Computed values

## Si(100)-2×1:H, with a single H on every dimer atom, reaction H2 → H* + H* (opening one of the surface's Si-Si bonds), in-plane cell area 1.18 nm²
r²SCAN+rVV10 results
length of the new H-Si bond in the product (shorter of two): 1.49 Å
length of the new H-Si bond in the product (longer of two): 1.49 Å